Computed values

ωB97M-V//ωB97X-D3(BJ) run on gaseous SbMe3, name: trimethylantimony (remark: not checked against measurements) finished: IP_vert = 8.37 eV, ionization energy (adiabatic) = 7.86 eV
PBE0-D3(BJ)//ωB97X-D3(BJ) run on gaseous Fe(NO)2, name: dinitrosyliron (remark: not checked against measurements; not a one-electron transition, so may not be a spectrum's first strong band) finished: IP_vert = 9.51 eV
CCSD(T)//ωB97X-D3(BJ) run on gaseous WF3(OH), name: trifluoro(hydroxo)tungsten (remark: not checked against measurements) finished: IP_vert = 9.16 eV, ionization energy (adiabatic) = 8.40 eV, vertical first electron affinity = 0.83 eV, EA_ad = 1.59 eV, vertical detachment energy of the anion = 2.12 eV
PBE0-D3(BJ)//ωB97X-D3(BJ) run on gaseous BiI, name: bismuth monoiodide (remark: not checked against measurements) finished: IP_vert = 7.79 eV, ionization energy (adiabatic) = 7.81 eV
PBE0-D3(BJ)//ωB97X-D3(BJ) run on gaseous LiH, name: lithium hydride (remark: not checked against measurements) finished: IP_vert = 8.00 eV, IP_ad (cation is a complex of weakly interacting fragments) = 7.62 eV, vertical first electron affinity = 0.41 eV
CCSD(T)//ωB97X-D3(BJ) run on gaseous SH, name: sulfanyl radical (remark: not checked against measurements) finished: IP_vert = 10.36 eV, ionization energy (adiabatic) = 10.34 eV, vertical first electron affinity = 2.25 eV, vertical detachment energy of the anion = 2.25 eV
r2SCAN-D4//ωB97X-D3(BJ) run on gaseous HfF2(NH2), name: amidodifluorohafnium (remark: not checked against measurements) finished: IP_vert = 7.52 eV, ionization energy (adiabatic) = 7.21 eV, vertical first electron affinity = 0.58 eV, EA_ad = 0.59 eV, vertical detachment energy of the anion = 0.89 eV
CCSD(T)//ωB97X-D3(BJ) run on gaseous SiBr(OMe), name: bromo(methoxo)silicon (remark: not checked against measurements) finished: IP_vert = 9.54 eV, ionization energy (adiabatic) = 9.00 eV, vertical first electron affinity = 0.19 eV, EA_ad = 0.59 eV, vertical detachment energy of the anion = 1.05 eV
r2SCAN-D4//ωB97X-D3(BJ) run on gaseous ZrCl2I, name: dichloroiodozirconium finished: IP_vert = 7.77 eV
PBE0-D3(BJ)//ωB97X-D3(BJ) run on gaseous BO(OH), name: hydroxooxoboron (remark: not checked against measurements) finished: IP_vert = 12.22 eV, ionization energy (adiabatic) = 11.79 eV
B2GP-PLYP-D3(BJ)//ωB97X-D3(BJ) run on gaseous MoO(NMe2)2, name: bis(dimethylamido)oxomolybdenum (remark: not checked against measurements; spin-contaminated) finished: IP_vert = 6.18 eV
ωB97M-V//ωB97X-D3(BJ) run on gaseous CuO, name: copper monoxide (remark: not checked against measurements) finished: IP_vert = 9.28 eV
PBE0-D3(BJ)//ωB97X-D3(BJ) run on gaseous GeH(NMe2), name: (dimethylamido)hydridogermanium (remark: not checked against measurements) finished: IP_vert = 8.57 eV, ionization energy (adiabatic) = 8.22 eV, EA_ad = 0.33 eV, vertical detachment energy of the anion = 0.56 eV
r2SCAN-D4//ωB97X-D3(BJ) run on gaseous C2H5F, name: fluoroethane (remark: this method's mean absolute error is over its lab check's limit) finished: IP_vert = 11.78 eV
B2GP-PLYP-D3(BJ)//ωB97X-D3(BJ) run on gaseous Te(OMe)2, name: dimethoxotellurium (remark: not checked against measurements) finished: IP_vert = 8.16 eV, ionization energy (adiabatic) = 7.86 eV, EA_ad = 1.14 eV, vertical detachment energy of the anion = 2.60 eV
PBE0-D3(BJ)//ωB97X-D3(BJ) run on gaseous OsH, name: osmium monohydride (remark: not checked against measurements) finished: IP_vert = 8.11 eV, ionization energy (adiabatic) = 8.11 eV, vertical first electron affinity = 0.90 eV